crystal; case; theory; remark; reaction energy (from the separated reactants to the separated products) [eV]; reaction energy (from the separated reactants to the adsorbed products, before desorption) [eV]; desorption energy of the gaseous product [eV]
OH-terminated α-cristobalite SiO2(101), 4.9 single SiOH/nm²; "reaction O-Mg(C5H5)* + NH3 → O-Mg(NH2)* + CpH (co-reactant's ligand exchange; following O-H* + MgCp2 → O-Mg(C5H5)* + CpH; the grafted Mg is bonded to one O and one OH of the surface), 1.63 nm² slab cell"; rev-vdW-DF2//r2SCAN+rVV10; "not checked against measurements; other bonds change too"; -0.70; -1.18; 0.48